DFT results

formula, symmetry, method, volume [A^3/atom]
trigonal zinc tetracyanidoborate (ZnB₂C₈N₈), "P3̄m1, No. 164", r²SCAN+rVV10, 15